| Compound | Space group | Functional | Remark | Enthalpy of mixing ΔH_mix from the C2/m end members MgV2O6 and MgTa2O6 [meV/atom] |
|---|---|---|---|---|
| MgTaVO6 | Cm | DFT-PBEsol | doubtful: the cell and its end members may not have kept one structure | 14.09 |